## amorphous In-Ga-Zn oxide (In:Ga:Zn = 1:3:6), O atom (of those within 4 Å) whose 1s level changes most at an O vacancy holding one H (charge -1; with two electrons trapped on metals)
HSE06 on r2SCAN geometries results
remark: such values missed their lab check; a learned potential made the glass; some sites may ionize in a larger cell; some sites aren't minima in HSE06; some sites include a lasting rearrangement of the glass; most sites are probably less stable than at charge +1
average absolute ¹⁷O quadrupole coupling constant C_Q for the 3 sites where O is bonded to 1 Ga and 3 Zn: 1.83 MHz
⟨abs(C_Q)⟩ of ¹⁷O over 3 sites bonded to 1 In, 1 Ga and 2 Zn: 2.69 MHz
mean abs(C_Q) of ¹⁷O over 5 sites coordinated by 4 Zn: 2.74 MHz